First-principles data

[r2SCAN + one-dimensional multiphonon theory with HSE06 coupling] bixbyite diindium trioxide, complex formed by Ga replacing In and a vacant In site, on the In site with 6 O neighbours at a mean 2.19 Å and the In site with 6 O neighbours at a mean 2.19 Å, net spin 1 μB at charge 0 and 0 μB at charge -1 (remark: a lower electronic state was found; the host also self-traps holes; from an extrapolated curve; other routes probably dominate; near or past the s-wave limit, so it only shows fast capture; such values missed their lab check badly, and real capture can be far faster): direct MPE hole capture cross section at 300 K (initial charge -1) = 2.3e-14 cm²
[HSE06] A-type lanthanum sesquioxide, Y replacing La, charge -1, spin 1/2, about Cs symmetry, nucleus: Y with 7 O at 2.22 to 2.95 Å, part of the defect, 5.22 Å from the atom with the most spin (remark: hardly checked against measurements for such a metal; the defect's images may have set the spin's place; the isotropic part lacks core polarization): smallest-magnitude principal component of A(⁸⁹Y) = -0.36 MHz, ⁸⁹Y HFC principal value (middle in magnitude) = 2.05 MHz, ⁸⁹Y principal hyperfine coupling constant (largest in magnitude) = 2.36 MHz
[PBEsol] β-Si3N4(0001) with NH2 and NH coverages of 6.0 and 6.0 nm⁻², band of the bend of NH bonded to two Si (the higher in wavenumber of 2 such; one mode per cell) at the reacting site before the step N-MoF5* + NH3 → N-MoF4(NH2)* + HF (earlier: MoF6 binds at N-H and loses F as HF; one surface proton had also moved), 1.5 nm² cell (remark: not checked against measurements; rough, from few k-points): in-plane IR intensity per cell (x + y) = 200 km/mol
[r2SCAN ΔSCF on r2SCAN+rVV10 geometries] hydroxylated α-Al2O3 (0001) facet with bridge-bonded OH at a surface concentration of 15.3/nm², C atom (in a molecule with no bond to the surface; bonded to O and Co; one of 6 alike) of intact adsorbed dicobalt hexacarbonyl tert-butylacetylene, coverage 0.73 per nm² (remark: not checked against measurements): initial-state part of the C 1s shift (relative to C bonded to O and Co in gaseous CCTBA, a mean over 6 such atoms) = -0.22 eV
[r2SCAN] tetragonal pentamolybdenum trisilicide [I4/mcm], W5Si3-type structure, in shear on (010) along [001], other stresses relaxed: linear-elastic shear modulus = 115 GPa
[r2SCAN ΔSCF] amorphous In-Ga-Zn oxide (In:Ga:Zn = 3:1:2), metal with a share of the trapped electrons at interstitial H (charge -1; with two electrons trapped on metals) (remark: not checked against measurements; a learned potential made the glass; most sites may ionize in a larger cell; some sites aren't minima in HSE06; most sites include a lasting rearrangement of the glass; most sites are probably less stable than at charge +1): dispersion (1 s.d.) of indium 3d core-level shifts among the 34 such sites occupied by indium = 0.30 eV
[r2SCAN] H migration along the Σ5 (310)[001] symmetric tilt grain boundary in fcc Ir (remark: this method missed its lab check): segregation energy, E_seg, with respect to the most stable bulk site in Ir (negative for attraction) = -0.82 eV
[r2SCAN] In at the Σ11 (332)[1-10] symmetric tilt grain boundary of fcc Cu, substituting for Cu 0.7 Å from the boundary plane, one solute atom per 1.20 nm² (remark: this method missed its lab check): segregation energy ΔE_seg from a bulk Cu substitutional site (negative if bound) = -0.33 eV
[LC-ωPBE-D3(BJ)/SMD//B3LYP-D4] Al–N bond cleavage in AlCl2(H2O)-NH2 (a cluster model of AlN) by HBr in aqueous solution, 3 further explicit waters, etchant at 1 mol/L, its parts already together, a path on which the metal first binds the new group (remark: this method missed its lab check; includes the metal's uptake of water; the metal may hold too few waters): free energy of the pre-reaction complex with respect to the isolated reactants at 25 °C = -38.8 kJ mol⁻¹, activation free energy from the separated reactants to the first transition state (Al–Br bond formation) at 25 °C = -5.9 kJ mol⁻¹, ΔG(separated reactants → intermediate) at 25 °C, with the bond still intact and a new ligand other than water on the metal = -8.7 kJ mol⁻¹, ΔG(separated reactants → TS2) for Al–N bond cleavage with transfer of hydrogen at 25 °C = 54.8 kJ mol⁻¹, product-complex free energy at 25 °C, referenced to the free reactants = -12.6 kJ mol⁻¹
[ωB97X-D3(BJ)] silylation reaction SiH2Cl2 + Rh(acac)(cod) → Hacac + Rh(SiHCl2)(cod) in the gas phase, Hacac: acetylacetone (enol), acac: acetylacetonate, cod: 1,5-cyclooctadiene: distance between the newly bonded H and O atoms in the second product = 1.01 Å, Mayer bond index for the H-O bond formed in the second product = 0.86
[harmonic transition-state theory on RPBE//rev-vdW-DF2] the reaction AlH(acac)* → AlH* + acac* on Al/Cu-terminated η2-CuAl(001) (axes b < c < a), acac: acetylacetonate (remark: a much lower path may exist; DFT didn't follow the whole path): log10 kf(200 °C) in s⁻¹ = 1.6, log10 kf(300 °C) in s⁻¹ = 3.9, log10 kf(400 °C) in s⁻¹ = 5.6, log₁₀(k_−1/s⁻¹), reverse step, per site with θ = 1 for each reacting adsorbate, T = 300 °C = 5.6
[r2SCAN+rVV10] amorphous SiO2 surface model (OH coverage = 4.1 nm⁻²), band of the bend of OH bonded to Si (mixed with the motion of the slab's own bonds; the 3rd highest in wavenumber of 3 such; one mode per cell) at the reacting site before the step O-H* + Si(nPr)(OMe)3 → O-Si(nPr)(OMe)2* + MeOH, 1.5 nm² cell (remark: not checked against measurements; one small patch, and a learned potential made the glass; less sure, as it couples to atoms that were held): IR intensity per cell from the dynamic dipole normal to the surface = 21 km/mol
[transition-state theory with Eckart tunneling on ωB97M-V//ωB97X-D3(BJ)] gas-phase protolysis Ru(CH2CHCH2)2(cod) + HI → Ru(CH2CHCH2)(cod)I + CH3CHCH2, cod: 1,5-cyclooctadiene (remark: this method missed its lab check on rates): log10 P_rxn (per collision, T = 100 °C, high-pressure limit) = -9.8, log10 P_rxn (per collision, T = 200 °C, high-pressure limit) = -8.7, log10 P_rxn (per collision, T = 300 °C, high-pressure limit) = -7.9, log10 P_rxn (per collision, T = 400 °C, high-pressure limit) = -7.4
[harmonic transition-state theory on rev-vdW-DF2] HCOOH* → COOH* + H* on Rh(211) precovered with 2.8 CH2CHCH2/nm², 1.07 nm² cell (remark: this method missed its lab check on clean surfaces' barriers; the layer rearranges into a higher form than its reference, and a lower one may exist): log10 kf(200 °C) in s⁻¹ = 10.3, log10 kf(300 °C) in s⁻¹ = 10.7, log10 kf(400 °C) in s⁻¹ = 10.9, log₁₀(k_−1/s⁻¹), reverse step, per site with θ = 1 for each reacting adsorbate, T = 300 °C = 4.9
[DD-RSH-CAM] InAl3P4 [P-43m], interstitial Pd, an ordered alloy (remark: a lower state may be missing; this method missed its lab check on levels): photoluminescence linewidth at 300 K for recombination of a conduction-band electron with the defect in charge state +1 = 0.29 eV
[ωB97X-D3(BJ)] gas-phase ligand exchange via proton transfer VCl4 + HN(CH3)2 → V(N(CH3)2)Cl3 + HCl: ΔS of reaction at 1 bar and 298 K = -3.2 J/(mol K), reaction zero-point energy change ΔE_ZPE = -12.8 kJ mol⁻¹
[HSE06] monoclinic hafnium(IV) oxide, complex formed by Ti replacing Hf and an interstitial N atom, net spin 0 μB at charge +3 and 1 μB at charge +2, in a metastable form at charge +2 (remark: it has rearranged away from the named sites; the host also self-traps holes; such energies were too low in their lab check): vertical emission energy for radiative capture of a hole by the defect in charge state +2 = 2.14 eV, vertical valence-band-to-defect transition energy, initial charge +3 = 4.28 eV
[r2SCAN] cubic AlMo3 [Pm-3n], Ta replacing Mo: Ta Bader charge = 0.36 e, Ta magnetic moment = 0 μB, defect relaxation volume = 2.6 Å^3, closest Ta-Mo contact = 2.51 Å, closest Ta-Al contact = 2.78 Å
[ωB97M-V/SMD//B3LYP-D4] aqueous SiF3-C≡CH, before any attack on the bond shown by the dash: bond order (Wiberg) of the Si–C linkage to the departing fragment = 0.79, IAO net charge q(Si) of the central atom = 2.06 e, partial charge on the leaving carbon from intrinsic atomic orbital analysis = -0.56 e, orbital energy of the HOMO = -11.396 eV, energy of the lowest unoccupied molecular orbital (which may be diffuse) = 0.870 eV
[ωB97M-V//ωB97X-D3(BJ)] the gas-phase ligand exchange ZrCl4 + Al(N(CH3)2)3 → Zr(N(CH3)2)Cl3 + Al(N(CH3)2)2Cl (remark: not checked against measurements): H(products) − H(reactants) at 298 K = -23.8 kJ mol⁻¹, reaction free energy ΔG at 100 °C and 1 bar = -36.9 kJ mol⁻¹, reaction free energy ΔG at 200 °C and 1 bar = -40.2 kJ mol⁻¹, reaction free energy ΔG at 300 °C and 1 bar = -43.4 kJ mol⁻¹, reaction free energy ΔG at 400 °C and 1 bar = -46.6 kJ mol⁻¹
[LDA on r2SCAN+rVV10 geometries] vacuum-separated ZrO2 (111) slab containing 6 cation layers and constructed from the monoclinic structure (space group P21/c), bare, doped with 2 Gd for Zr and 1 O vacancy per 49 Å² cell, dopants in the second cation layer (remark: the same calculation in r2SCAN+rVV10 missed its lab check): segregation energy (mid-film reference, negative values favorable) = -0.562 eV per Gd
[r2SCAN] wurtzite gallium mononitride [P6_3mc], complex formed by Cd replacing Ga and an interstitial H atom, charge 0 (remark: such values missed their lab check, which had only other elements): initial-state EB(defective) − EB(pristine) for Ga 2p, averaged over 3 atoms 2.2 Å from the defect center = 0.32 eV, initial-state EB(defective) − EB(pristine) for Ga 2p, averaged over 3 atoms 4.0 Å from the defect center = 0.13 eV
[r2SCAN molecular dynamics] indium gallium zinc oxide, O PKA, layered, Ga/Zn-ordered structure, axes b < a < c, bonded to 1 Ga and 3 In, 182-atom cell at 0 K, kicked about 3° off [010], 43° from pointing at a bonded neighbour, on a line that passes 0.2 Å from the O atom 3.3 Å ahead (remark: this method missed its lab check in oxides; may be off, as a trajectory didn't conserve energy well; may depend on the k-points and the cell's size): threshold displacement energy for any permanent damage = 15.0 eV, displacement threshold energy Ed for creating a Frenkel pair of any atom = 15.0 eV
[B3LYP-D4/C-PCM] first transition state for breaking the W-N bond of the cluster WO2(OH)-NHWO2OH (modelling the oxidised surface of tungsten nitride) with HCl in water, 3 further explicit waters, etchant at 1 mol/L, its parts already together, a path on which the metal first binds the new group; at this point: W-Cl forms: d(W–N) for the bond to the leaving group = 2.163 Å, unsigned wavenumber of the imaginary mode = 55 cm-1, r(W–Cl, forming) = 3.537 Å, forming bond–leaving group bond angle = 66 degrees
[transition-state theory with Eckart tunneling on CCSD(T)//ωB97X-D3(BJ)] gas-phase reaction TaBr4Cl + HCl → TaBr3Cl2 + HBr (remark: the same calculation in ωB97M-V missed its lab check on rates; its basis overbinds saddles with such heavy atoms, so the barrier is probably too low): log10 of the high-pressure-limit rate constant (cm³ molecule⁻¹ s⁻¹) at 100 °C = -15.7, log10 of the high-pressure-limit rate constant (cm³ molecule⁻¹ s⁻¹) at 200 °C = -15.2, log10 of the high-pressure-limit rate constant (cm³ molecule⁻¹ s⁻¹) at 300 °C = -14.8, log10 of the high-pressure-limit rate constant (cm³ molecule⁻¹ s⁻¹) at 400 °C = -14.4
[r2SCAN] B diffusion along the Σ7 (21-30)[0001] symmetric tilt grain boundary in hcp Ru (remark: this method missed its lab check): Em(B_i) along [0001] = 1.12 eV, Em(B_i) along [4-510] = 2.27 eV
[r2SCAN with HSE06 band edges + a polaron self-interaction correction] zinc-blende ZnS [F-43m], interstitial As (remark: a lower state may be missing; may be too deep; a charge may not be stable; the host's gap may be too narrow): ε(-/0) − Ev = 2.21 eV, Ec − ε(-/0) = 1.17 eV
[PBEsol ΔSCF on r2SCAN+rVV10 geometries] clean Ta(110) surface, F atom (in F3Si; bonded to Si, and to Ta of the surface; one of 2 alike) of reacted SiF4 (split into F3Si (on Ta) and F (on Ta)), coverage 0.81 per nm² (remark: its lab check passed, but had no case like this; other products may be lower): F 1s binding energy (referenced to the Fermi level, calibrated to one measured line) = 685.87 eV
[optB88-vdW//rev-vdW-DF2] CH3CHCH2N(CH3)CH3* dissociation to CH3CHCHN(CH3)CH3* and H* on NiSi(010) with mixed Ni/Si termination (indexed with b < a < c) (remark: the same calculation in rev-vdW-DF2 missed its lab check; a much lower path may exist): activation energy from the adsorbed reactant = 1.22 eV
[r2SCAN+rVV10//rev-vdW-DF2] CH3 on the Co/Si-terminated (100) surface of CoSi at an initial PF3 coverage of 4.3 nm⁻², 1.17 nm² cell (remark: the same calculation in rev-vdW-DF2 missed its lab check on clean surfaces; the slab's lower magnetic state isn't used): adsorption energy E_ads (negative = bound) = -2.35 eV, change in adsorption energy relative to the clean surface (positive = weaker binding) = -0.08 eV
[transition-state theory on RPBE with PBEsol's prefactor] a single Ag adatom at a B step (with a triangular microfacet) of Ti(0001) (remark: the same calculation in r2SCAN+rVV10 missed its lab check on barriers; only a scale, as the barrier is under 3 kT): Γ_hop per path on the terrace at 25 °C = 2.1e+11 s⁻¹, Γ_hop per path on the terrace at 100 °C = 3.1e+11 s⁻¹, Γ_hop per path on the terrace at 250 °C = 4.8e+11 s⁻¹, Γ_hop per path on the terrace at 400 °C = 6.2e+11 s⁻¹
[PBEsol ΔSCF on r2SCAN geometries] cubic gallium monoarsenide, complex formed by an As-on-Ga antisite and Zn replacing Ga, charge +1, atom: Zn with 4 As at 2.42 to 2.48 Å, part of the defect (remark: such values missed their lab check, which had only other elements; one k-point can split like atoms by about 0.3 eV): Zn 2p core-level binding energy shift relative to substitutional Zn on the Ga site in charge state -1 = 0.52 eV